DFT results

* Pt2Ge3 (#62): r2SCAN+rVV10 spin polarisation of the current, negative for the minority spin 0.00 %, root-mean-square Fermi velocity 6.98 10⁵ m/s, lowest plasma frequency of any direction 1.97 eV, resistivity times mean free path 24.1 10⁻¹⁶ Ω m², resistivity times mean free path, along the best axis 14.4 10⁻¹⁶ Ω m², resistivity times mean free path, along the worst axis 76.4 10⁻¹⁶ Ω m²